PBEsol predicts that ZrIrNi2Si4 (Pm) has a calculated bandgap of 0.00 eV.
PBE0@PBE predicts that a (1 1 0)-oriented surface of zinc-blende ZnSe (F-43m) (12.0 Å slab) has a calculated bandgap of 3.46 eV. As measured, bulk ZnSe (F-43m) has a band gap of 2.7 eV (bulk).
HSE06 gives Ba3CdGe4Si (Cm) a calculated bandgap of 0.00 eV.
PBE gives the (010) surface of HfTa2Nb2C5 (Cm) (6.7 Å film) a calculated bandgap of 0.00 eV.
PBE gives potassium tellurite (P-3) a calculated bandgap of 3.52 eV.
HSE06@PBE predicts that ZrHfO4 (I41/a) has a calculated bandgap of 6.28 eV.
PBEsol predicts that a (0 0 1)-oriented surface of WGe (P213) (10.0 Å slab) has a calculated bandgap of 0.00 eV.
PBEsol gives trigonal barium disilicide (P-3m1) a calculated bandgap of 0.00 eV. In the lab, BaSi2 (orthorhombic, BaSi2 type, Pnma) shows a band gap of 1.3 eV (300 K, indirect; one of two listed values).
HSE06 gives a (11-20)-oriented surface of Cd2AsCl (R3m) (8.8 Å slab) a calculated bandgap of 1.57 eV.
PBEsol predicts that a (0 1 0)-oriented surface of strontium sulfite (P21/m) (10.5 Å slab) has a calculated bandgap of 3.85 eV.
r2SCAN+rVV10 gives Sc2InGaO6 (R3) a calculated bandgap of 4.44 eV.
LDA predicts that Hf2ZrTiNb2N6 (C2) has a calculated bandgap of 0.00 eV.